Simulation summary

When rhombohedral Al5In2P3As4 [R3m, #160] (ε_[0001] = -3%, uniaxial) is calculated with r2SCAN (remark: without LO-TO splitting), the highest Γ-point phonon frequency is 471 cm-1. We ran PET-MAD-S 1.6 (machine-learned potential) on Cd4SSe2Te [P-4m2] and found that its lowest zone-center optical phonon frequency (negative if imaginary) is 36.60 cm-1, its mean phonon thermal conductivity κ_ph at a temperature of 300 K is 4.510 W/(m K), its phonon thermal conductivity perpendicular to the c-axis at room temperature is 4.745 W/(m K), its lattice thermal conductivity parallel to c (300 K) is 4.040 W/(m K) and its average κ_L at room temperature (isotopically pure) is 4.580 W/(m K). We ran PBEsol on Hf3TiC2N2 [Cmmm] and found that its cell volume per atom is 11.3 Å^3/atom. We ran r2SCAN+D3(BJ)+SOC on Cd2HgMgTe4 [Pmm2] and found that its ΔE_f is -0.56 eV/atom. We ran GFN1-xTB (tight binding) on trigonal Sn4Ge7Si [P3m1, #156] (remark: without LO-TO splitting) and found that its highest Γ-point phonon frequency is 292 cm-1. We ran HSE06 on orthorhombic Ir2TiHfY [F222, #22] and found that its cell volume per atom is 20.4 Å^3/atom. When orthorhombic Ag3Si [Cmmm, #65] is calculated with r2SCAN+SOC, the electronic DOS in a window of about ±0.2 eV centered on the Fermi energy is 0.312 states/eV per atom. We ran SevenNet-0 (machine-learned potential) on trigonal Ga2PAs [P3m1, #156] ((0001) in-plane biaxial strain of +0.5%) and found that its E_strain is 0.420 meV per atom and its half-trace of the in-plane stress tensor (compression negative) is 0.600 GPa. When AlTa2C MAX phase [P63/mmc, #194] is calculated with PBEsol, the cell parameter a is 3.067 angstrom, the c lattice constant is 13.86 angstrom, the D_calc is 11.80 g cm⁻³ and the average nearest-neighbor distance ⟨d_NN⟩ is 2.334 angstrom. Experimentally, AlTa2C (P63/mmc) has a = 3.07, c = 13.8 Å (MAX phase) and a density of 11.82 g/cm³. When orthorhombic Mg2Sr2SeS3 [Pmm2, #25] is calculated with WC, the m_e* is 0.47 m0. We ran r2SCAN on rhombohedral RhZnF6 [R-3, #148] ((0001) in-plane biaxial strain of +1.6%) and found that its total magnetic moment per atom is 0.12 μB/atom. We ran HSE06 on BaHgAsH [P4/nmm] (remark: doubtful: it relaxed to a cell whose proportions differ from the given one's by over 8%) and found that its electronic DOS in a window of about ±0.2 eV centered on the Fermi energy is 0.069 states/eV per atom. We ran HSE06 on orthorhombic lithium metatitanate [Imm2, #44] and found that its calculated energy gap is 4.08 eV. When monoclinic Al3ScN4 [Pm, #6] ((100) in-plane biaxial strain of +1%) is calculated with HSE06, the calculated energy gap is 4.83 eV. We ran HISS on cubic Zn2ZrY [Fm-3m, #225] and found that its electronic DOS in a window of about ±0.2 eV centered on the Fermi energy is 0.585 states/eV per atom, its mean Fermi speed is 3.749 10⁵ m/s, its G_VRH is 50.69 GPa, its Hill-averaged Young's modulus is 127.2 GPa, its C11 is 127.2 GPa and its C12 is 65.65 GPa. We ran r2SCAN on TiHfC2 [R-3m] (on the lattice of TiVC2) and found that its lowest zone-center optical phonon frequency (negative if imaginary) is 273.9 cm-1, its phonon resistivity ρ_ph perpendicular to c at room temperature is 7.339 micro-ohm cm, its phonon-limited electrical resistivity ρ_c at room temperature is 6.744 micro-ohm cm, its EPC constant λ is 0.148 and its electronic mean free path ℓ at room temperature is 40.89 nm. We ran PBEsol on rhombohedral YInSc2N4 [R3m, #160] (remark: doubtful) and found that its lattice thermal conductivity parallel to c (300 K) is 5.464 W/(m K). When monoclinic NiCoMg4O6 [C2/m, #12] is calculated with r2SCAN+rVV10 (remark: doubtful: it includes the strain energy of another functional's geometry), the ΔE_f is -2.41 eV/atom. When monoclinic Sc4Si3Ge [Cm, #8] is calculated with r2SCAN, the cell volume per atom is 18.3 Å^3/atom. When orthorhombic TiSc2N [Immm, #71] (cell parameters taken from Sc2ZrN) is calculated with PBEsol, the lowest zone-center optical phonon frequency (negative if imaginary) is 151.1 cm-1. We ran PET-MAD-S 1.6 (machine-learned potential) on tetragonal Ga6InAs7 [I-4m2, #119] and found that its cell volume per atom is 23.6 Å^3/atom. When hexagonal Cu2LaSi3 [P6/mmm, #191] is calculated with r2SCAN, the lowest zone-center optical phonon frequency (negative if imaginary) is 107.9 cm-1. We ran r2SCAN+rVV10 on cubic chromium diselenide [Pa-3, #205] and found that its electronic DOS in a window of about ±0.4 eV centered on the Fermi energy is 0.352 states/eV per atom, its spin polarisation of the electronic states near the Fermi level is 37.55 % and its largest local spin magnetic moment μ_spin is 2.806 μ_B. When monoclinic BiCd3ClI2 [Pm, #6] is calculated with HSE06, the D_calc is 4.865 g cm⁻³, the average nearest-neighbor distance ⟨d_NN⟩ is 2.772 angstrom, the cell parameter a is 7.513 angstrom, the lattice constant b is 4.814 angstrom, the c lattice constant is 7.895 angstrom and the conventional unit-cell parameter β is 92.86 degrees. We ran PBEsol on BeCu2SnS4 [I-42m] and found that its D_calc is 4.429 g cm⁻³, its average nearest-neighbor distance ⟨d_NN⟩ is 2.197 angstrom, its cell parameter a is 5.204 angstrom, its c lattice constant is 10.60 angstrom and its mean distance between the tin site and the 4 closest atoms is 2.446 angstrom. When tetragonal Pt5PdCo2 [I4/mmm, #139] (ε_[001] = +2.4%, uniaxial) is calculated with PBEsol, the lowest zone-center optical phonon frequency (negative if imaginary) is 56.24 cm-1. We ran HSE06+D3(BJ) on rhombohedral Sn2TiS3Se3 [R3, #146] and found that its cell volume per atom is 22.3 Å^3/atom. We ran PET-MAD-S 1.6 (machine-learned potential) on cristobalite-type boron arsenate and found that its lowest zone-center optical phonon frequency (negative if imaginary) is 213.9 cm-1, its mean phonon thermal conductivity κ_ph at a temperature of 300 K is 40.92 W/(m K), its phonon thermal conductivity perpendicular to the c-axis at room temperature is 42.82 W/(m K), its lattice thermal conductivity parallel to c (300 K) is 37.11 W/(m K) and its average κ_L at room temperature (isotopically pure) is 41.04 W/(m K). When tetragonal BiGa2Sr [P4/mmm, #123] (cell parameters taken from SrSn2Bi) is calculated with r2SCAN, the average nearest-neighbor distance ⟨d_NN⟩ is 3.422 angstrom and the mean distance between the gallium site and the 12 closest atoms is 3.486 angstrom. When Ir2FeNi [I-4m2] is calculated with r2SCAN, the electronic DOS in a window of about ±0.2 eV centered on the Fermi energy is 0.837 states/eV per atom, the mean Fermi speed is 2.747 10⁵ m/s, the spin polarisation of the electronic states near the Fermi level is 5.10 % and the largest local spin magnetic moment μ_spin is 3.160 μ_B. When tetragonal InPtAu2 [I4/mmm, #139] is calculated with SG4, the electronic DOS in a window of about ±0.2 eV centered on the Fermi energy is 0.370 states/eV per atom and the mean Fermi speed is 9.103 10⁵ m/s. When rhombohedral InGeTe2 [R-3m, #166] is calculated with BEEF-vdW, the electronic DOS in a window of about ±0.2 eV centered on the Fermi energy is 0.477 states/eV per atom and the mean Fermi speed is 6.584 10⁵ m/s.